hexagonal Mg5Ni (P-62m), Co_Ni defect, substitution level 1/6
functional: HSE06
remark: doubtful
net spin moment of the cell: 2.038 μB

triclinic CaMg3Nb2N6 (P1)
functional: TPSS
volume: 13.2 Å³/atom

monoclinic Hf4S2Se5Te (Pm), P_Se defect (site 5 of 5), substitution level 1/10
functional: r2SCAN+D3(BJ)
lattice constant a: 6.500 Å
lattice constant b: 3.702 Å
lattice constant c: 12.56 Å
mean distance from the doped site to its 3 nearest neighbours: 2.507 Å
change in volume per atom: -1.406 %

tetragonal Pb3Sn2SSe4 (100) surface (I4/mmm), 8.5 Å thin film
functional: r2SCAN
surface energy: 0.22 J/m2